DFT results

Crystal & Space group & Method & Remark & Result \\
\hline
cubic LiFeO$_{2}$ & Fd-3m, #227 & r2SCAN+U, averaged at 300 K & - & mean hole mass 2.92 mₑ \\
hexagonal Nb$_{4}$B$_{7}$ & P-6m2, #187 & r2SCAN, for the best-conducting or the mean polarisation & - & energy of the lowest plasmon for the best-conducting or the mean polarisation 23.08 eV \\
rhombohedral PtBr$_{2}$ & R-3, #148 & r2SCAN+rVV10 & - & volume 30.3 Å³/atom \\
orthorhombic ordered ZrNI$_{0.5}$Cl$_{0.5}$ & Pmm2, #25 & r2SCAN+rVV10 & or more & electron mass in the heaviest direction 50 mₑ \\